Relaxed structures from a DFT study of the recoil ejection of HfCl from the surface of a rearranged form of bare monoclinic HfO2(001), then modified (added HCl: 5.7 per nm²)

They can include metastable forms, forms that only their symmetry keeps from distorting, and reference structures, such as a clean host or a free molecule. Many lattices were held, and may come from another functional. Learned potentials proposed many of the starting structures, and made any amorphous part.

A slab (6 Cl, 6 H, 32 Hf and 64 O atoms), relaxed in r2SCAN with the first 24 atoms held:
108
Lattice="10.179 0 0 0 10.3684 0 0 0 25.3" pbc="T T F"
O 4.043 3.686 2
O 9.132 3.686 2
O 4.043 8.87 2
O 9.132 8.87 2
O 1.29 1.035 2.263
O 6.38 1.035 2.263
O 1.29 6.219 2.263
O 6.38 6.219 2.263
Hf 2.806 4.949 2.895
Hf 7.896 4.949 2.895
Hf 2.806 10.133 2.895
Hf 7.896 10.133 2.895
Hf 0.106 2.399 3.099
Hf 5.196 2.399 3.099
Hf 0.106 7.583 3.099
Hf 5.196 7.583 3.099
O 1.55 3.67 3.667
O 6.64 3.67 3.667
O 1.55 8.854 3.667
O 6.64 8.854 3.667
O 3.633 1.3 3.998
O 8.723 1.3 3.998
O 3.633 6.484 3.998
O 8.723 6.484 3.998
O 3.938 3.97 4.561
O 9.017 3.974 4.563
O 3.929 9.159 4.571
O 9.021 9.168 4.564
O 5.941 1.614 4.997
O 0.83 1.675 5.04
O 5.959 6.799 4.987
O 0.824 6.86 5.068
Hf 7.559 2.8 5.432
Hf 7.571 7.995 5.434
Hf 2.492 2.817 5.453
Hf 2.457 8.05 5.483
Hf 4.729 0.225 5.831
Hf 9.841 0.228 5.81
Hf 4.744 5.417 5.798
Hf 9.844 5.385 5.816
O 6.344 4.2 6.233
O 1.328 4.269 6.199
O 6.362 9.397 6.231
O 1.324 9.526 6.203
O 8.273 1.306 6.709
O 3.177 6.507 6.747
O 8.291 6.501 6.718
O 3.178 1.327 6.768
O 3.645 3.85 7.145
O 8.688 3.831 7.112
O 8.723 9.022 7.125
O 3.62 9.059 7.143
O 5.533 6.151 7.632
O 5.542 0.963 7.658
O 0.343 0.848 7.78
O 0.32 5.918 7.778
Hf 7.138 4.934 8.031
Hf 7.18 10.15 8.023
Hf 2.111 4.951 8.057
Hf 2.015 10.119 8.172
Hf 9.441 2.419 8.437
Hf 9.456 7.536 8.395
Hf 4.291 7.564 8.414
Hf 4.312 2.35 8.465
O 1.148 8.311 8.464
O 1.038 3.38 8.701
O 5.974 8.71 8.812
O 5.978 3.509 8.869
O 7.919 1.261 9.324
O 7.88 6.425 9.342
O 2.84 1.242 9.431
O 2.809 6.429 9.414
O 8.3 3.924 9.711
O 8.306 9.082 9.731
O 3.284 3.93 9.802
O 3.372 9.058 9.771
O 5.191 6.7 10.21
O 5.194 1.541 10.279
O 10.086 1.927 10.418
O 10.115 7.048 10.364
O 0.866 9.827 10.356
Hf 6.746 7.881 10.54
Hf 1.699 7.999 10.548
Hf 6.825 2.667 10.641
Hf 1.633 2.94 10.699
Hf 9.269 0.154 10.85
Hf 9.067 5.391 10.935
Hf 3.9 0.242 11.102
O 0.584 4.522 11.129
Hf 3.949 5.41 11.115
O 5.612 4.115 11.479
O 5.643 9.287 11.52
O 7.651 1.174 11.812
O 2.367 1.396 11.886
O 2.422 6.545 11.866
O 7.812 6.775 11.956
H 5.85 4.33 12.403
H 5.792 9.524 12.457
H 7.401 1.073 12.742
H 7.292 6.536 12.75
H 2.483 1.534 12.839
Cl 8.225 3.91 12.784
H 2.483 6.705 12.818
Cl 2.626 9.099 12.764
Cl 2.854 3.923 12.897
Cl 9.329 9.441 12.987
Cl 4.957 1.052 13.317
Cl 5.092 6.365 13.258
